Simulation summary

Crystal  Symmetry  System  lab value  Functional  Calculated band gap [eV]
D019 Ti₃Ga  P6₃/mmc, hexagonal  -  -  r2SCANh  0.00
HfSSe  P-3m1, trigonal  -  -  DFT-HSE06  0.82
BiSbSe3  -  sheet  -  DFT (LDA)  0.63
PbCaTi₂O₆  Cmcm, orthorhombic  -  -  DFT-PBEsol  1.18
H₂HfWO₆  R-3, rhombohedral  -  -  GW (G0W0@PBEsol)  3.19
Al₃NPSb  Cm, monoclinic  -  -  DFT (LDA)  0.00
c-zirconium oxide  -  -  band gap 5.8 eV (cubic fluorite, indirect)  GW (G0W0@LDA)  5.04
Sr3Zr2O7  I4/mmm  -  -  WC  3.19